Calculated properties

Q: What does r2SCAN give for NbZnAl2 (I-4m2)?
A: The interband contribution to ε_2 at 0.5 eV is 16, the interband contribution to ε_2 at 0.75 eV is 18, the interband contribution to ε_2 at 1 eV is 24, the interband contribution to ε_2 at 1.25 eV is 17, the interband contribution to ε_2 at 1.5 eV is 8.5 and the interband contribution to ε_2 at 2 eV is 15.

Task: estimate the r2SCAN result for LaOs₂B₂ (Fddd, orthorhombic).
Answer: interband contribution to ε_2 at 0.5 eV 31, interband contribution to ε_2 at 0.75 eV 26, interband contribution to ε_2 at 1 eV 19, interband contribution to ε_2 at 1.25 eV 20, interband contribution to ε_2 at 1.5 eV 19 and interband contribution to ε_2 at 2 eV 23

Task: estimate the r2SCAN result for W₄Mo₅ (I4/mmm, tetragonal).
Answer: interband contribution to ε_2 at 3 eV 24 and interband contribution to ε_2 at 5 eV 27

Q: What does r2SCAN give for Ni₄PdSe₈ (C2/m, monoclinic)?
A: The interband contribution to ε_2 at 0.5 eV is 69, the interband contribution to ε_2 at 0.75 eV is 45, the interband contribution to ε_2 at 1 eV is 36, the interband contribution to ε_2 at 1.25 eV is 30, the interband contribution to ε_2 at 1.5 eV is 28 and the interband contribution to ε_2 at 2 eV is 16.

Q: What does r2SCAN give for LaRhAs₂ (R3̄m, rhombohedral)?
A: The interband contribution to ε_2 at 0.5 eV is 35, the interband contribution to ε_2 at 0.75 eV is 38, the interband contribution to ε_2 at 1 eV is 31, the interband contribution to ε_2 at 1.25 eV is 27, the interband contribution to ε_2 at 1.5 eV is 26 and the interband contribution to ε_2 at 2 eV is 19.

Task: estimate the r2SCAN result for YSc3Ga4 (P4/mmm).
Answer: interband contribution to ε_2 at 0.5 eV 10, interband contribution to ε_2 at 0.75 eV 15, interband contribution to ε_2 at 1 eV 27, interband contribution to ε_2 at 1.25 eV 44, interband contribution to ε_2 at 1.5 eV 36 and interband contribution to ε_2 at 2 eV 26

Task: estimate the r2SCAN result for La₂PtCuGe₂ (P6̄m2, hexagonal).
Answer: interband contribution to ε_2 at 0.5 eV 37, interband contribution to ε_2 at 0.75 eV 41, interband contribution to ε_2 at 1 eV 43, interband contribution to ε_2 at 1.25 eV 29, interband contribution to ε_2 at 1.5 eV 18 and interband contribution to ε_2 at 2 eV 9.0

Q: What does r2SCAN give for AuCu3-type USn₃?
A: The interband contribution to ε_2 at 3 eV is 14 and the interband contribution to ε_2 at 5 eV is 9.0.